Calculated properties

1. Cl solute at the Σ13(431)[-111] symmetric tilt grain boundary of fcc Cu, taking the place of copper atoms, 3.07 solute atoms per square nanometre: r2SCAN meta-GGA d_min(Cl-Cu) 2.29 angstrom, QTAIM (Bader) atomic charge of the Cl solute -0.62 e, expansion normal to the boundary relative to the clean boundary 0.23 angstrom